compound & symmetry & system & functional & remark & average electron effective mass [m0] \\
\hline
Ba2PbSnO6 (barium lead tin oxide) & I4/m & under an applied pressure of 6 GPa & DFT-PBE & - & 0.33 \\
Y2Al3BN6 & P3m1 & - & DFT-PBE & doubtful & 0.35 \\
ordered ZnS0.75Se0.25 & P3m1 & +2% (0001) biaxial strain & DFT-PBE & - & 0.14 \\
Pb2SnS4 (lead tin sulfide) & Ama2 & - & DFT-PBEsol & doubtful & 0.76 \\
ordered YGa0.5Al1.5N3 & Cm & - & mBJ & - & 0.38 \\
Zn6HgTe7 (zinc mercury telluride) & R3m & - & DFT-PBE & - & 0.05 \\
PbGeO2 & Cm & at the lattice parameters of SnGeO2 & rev-vdW-DF2 & - & 0.47 \\
α-cristobalite-like CO2 & - & -3.6% (001) biaxial strain, out-of-plane dimension fixed & DFT-r2SCAN & - & 0.82 \\
CaPbZr2O6 & P4/mmm & - & DFT (LDA) & doubtful & 0.70 \\
AlB3P4 & P-43m & +3% uniaxial strain along [111] & DFT (LDA) & - & 0.43 \\
ordered AlTe0.5Se0.5 & R3m & - & DFT (LDA) & doubtful & 0.37 \\
ordered SrHf0.5Ti0.5O3 & I4/m & -1.5% (001) biaxial strain & LAK & doubtful & 0.90 \\
InScO3 (indium scandium oxide) & P63/mmc & - & DFT-PBEsol & - & 0.29 \\
LiLaSb2O7 & I-4m2 & -1.5% (001) biaxial strain & SCAN & - & 0.31 \\
tetragonal PbTiO3 & - & - & DFT-r2SCAN & doubtful & 0.83 \\
Cu2ZnZrS4 (copper zinc zirconium sulfide) & I-4 & - & PBE+rVV10L & - & 0.65 \\